Simulation summary

When an O atom (of a hydroxyl; neighbours In at 2.10 Å (which has 5 O), In at 2.10 Å (6 O); H at 0.990 Å; 0.99 Å from the defect) at interstitial H (charge +1; as a hydroxyl; nearest metals Ga at 2.5 Å, In at 2.7 Å, In at 2.7 Å, In at 2.8 Å and Zn at 3.1 Å) in amorphous InGaZnO4 of low density (5.53 g/cm³) (1 eV broadening, energy scale calibrated to ZnO's measured peak) is calculated with r²SCAN with a full core hole (remark: such values missed their lab check; a learned potential made the glass), the O K-edge absorption onset at a cross section of 0.25 Mb is 533.06 eV, the O K-edge XAS centroid (528–548 eV) is 539.49 eV, the O K-edge NEXAFS peak position (1st of 2) is 534.3 eV and the hν at the 2nd of 2 O K-edge absorption maxima is 539.1 eV.